Computed values

thermal ALD of Ir on Ir(111) from Ir(acac)(CO)2, then AlH3(N(CH3)3), doses: 10 Pa for 2 s then 100 Pa for 10 s, with 5 s purges, acac: acetylacetonate
functional: a mean-field microkinetic model on rev-vdW-DF2 (worse than guessing on published processes)
remark: this model missed its lab check; the model has no sink for the precursor's carbon, so any that stays limits growth; no growth of Ir, with solid C favoured; that may be false, as this functional puts deposition too far uphill
net number of Ir atoms deposited per unit area per cycle at 100 °C: 0.00 atoms/nm²